compound	symmetry	functional	volume [Å3/atom]
Zr2V4N3	P-421m	PBE	12.2
Na2BeSi5O12	C2	r²SCAN	13.0
K3Sc4NbO10	P1	r2SCAN+rVV10	14.9
Sr3YbLu8O16	Pm	HSE06	13.9